| Formula | Space group | System | Functional | Remark | Result |
|---|---|---|---|---|---|
| TaTi | Pmma | 2 + 2 superlattice | r²SCAN-L | - | density of states within about 0.4 eV of the Fermi energy 1.257 states/eV per atom |
| Cs2NiRhS4 | P2/c, No. 13 | 2 + 2 superlattice | GGA-PBEsol | - | density of states within about 0.4 eV of the Fermi energy 0.410 states/eV per atom; spin polarisation in the vicinity of the Fermi level 41.56 %; max. atomic spin moment ms 0.590 Bohr magnetons |
| VSeS | P3m1, No. 156 | 3 + 3 superlattice | vdW-DF-cx | - | density of states within about 0.4 eV of the Fermi energy 0.611 states/eV per atom; spin polarisation in the vicinity of the Fermi level 7.04 %; max. atomic spin moment ms 0.601 Bohr magnetons |
| Hf3Nb3Si2 | R-3, No. 148 | 2 + 2 superlattice | r2SCAN meta-GGA | - | density of states within about 0.4 eV of the Fermi energy 0.932 states/eV per atom |
| V10PtRh | Pmmm, No. 47 | 1 + 1 superlattice | r²SCAN+SOC | - | density of states within about 0.4 eV of the Fermi energy 0.799 states/eV per atom |
| WNi3 | P4/mmm | - | LDA (VWN) | - | density of states within about 0.4 eV of the Fermi energy 1.486 states/eV per atom |
| CrFeIr6 | Pmma | 2 + 2 superlattice | GGA-PBEsol | not the ground state | density of states within about 0.4 eV of the Fermi energy 0.987 states/eV per atom; spin polarisation in the vicinity of the Fermi level 10.53 %; max. atomic spin moment ms 2.579 Bohr magnetons; mL (most magnetic element) 0.115 Bohr magnetons |
| HfZrTi2Ge2 | P4mm, No. 99 | 1 + 1 superlattice | LDA (VWN) | - | density of states within about 0.4 eV of the Fermi energy 0.818 states/eV per atom |
| Li2RuIrNi2Ga2 | P-4m2, No. 115 | 2 + 2 superlattice | M11-L | - | density of states within about 0.4 eV of the Fermi energy 0.438 states/eV per atom |
| Ta2VRu | P4/mmm, No. 123 | - | GGA-PBEsol | - | density of states within about 0.4 eV of the Fermi energy 0.596 states/eV per atom |
| TaNi3 | Pmmn, No. 59 | - | LAK | - | density of states within about 0.4 eV of the Fermi energy 0.583 states/eV per atom |
| CdPbZr6 | P4/mmm, No. 123 | 1 + 1 superlattice | r2SCAN meta-GGA | - | density of states within about 0.4 eV of the Fermi energy 0.904 states/eV per atom |
| Sc2Pt2Pd2ZnCd | P-4m2, No. 115 | 1 + 1 superlattice | r2SCAN meta-GGA | - | density of states within about 0.4 eV of the Fermi energy 0.407 states/eV per atom |
| Ba2PtAu | R3m, No. 160 | - | rVV10 | - | density of states within about 0.4 eV of the Fermi energy 0.714 states/eV per atom |
| BaTiS3 | Pm-3m | - | r2SCAN meta-GGA | - | density of states within about 0.4 eV of the Fermi energy 0.217 states/eV per atom |
| CdHgRu4P2 | Amm2 | 1 + 1 superlattice | r2SCAN meta-GGA | - | density of states within about 0.4 eV of the Fermi energy 0.636 states/eV per atom |
| MoCoNi3 | Cm | - | r2SCAN meta-GGA | - | density of states within about 0.4 eV of the Fermi energy 0.883 states/eV per atom; spin polarisation in the vicinity of the Fermi level -45.30 %; max. atomic spin moment ms 1.689 Bohr magnetons |
| VCoGe2 | P4/nmm, No. 129 | - | r2SCAN meta-GGA | - | density of states within about 0.4 eV of the Fermi energy 0.746 states/eV per atom |
| ordered Cd0.5Hg0.5S | R-3m, No. 166 | - | r²SCAN+rVV10 | - | density of states within about 0.4 eV of the Fermi energy 0.319 states/eV per atom |
| TiCo2AsP | P3m1, No. 156 | 3 + 3 superlattice | GGA-PBEsol | doubtful: the average over energy may be far from the value at the Fermi level itself, and can even change the other way | density of states within about 0.4 eV of the Fermi energy 0.789 states/eV per atom |
| niobium nitride | P-62m, No. 189 | - | HSE06 hybrid DFT | - | density of states within about 0.4 eV of the Fermi energy 0.113 states/eV per atom |
| Mo2Ag2CuAl3 | P4mm, No. 99 | - | GGA-PBEsol | doubtful: the average over energy may be far from the value at the Fermi level itself, and can even change the other way | density of states within about 0.4 eV of the Fermi energy 0.613 states/eV per atom |
| LiMgYAg | Pmm2, No. 25 | 4 + 4 superlattice | HSE06 hybrid DFT | - | density of states within about 0.4 eV of the Fermi energy 0.662 states/eV per atom |
| NbMoS4 | R3m | 2 + 2 superlattice | r²SCAN+D3(BJ) | - | density of states within about 0.4 eV of the Fermi energy 0.357 states/eV per atom |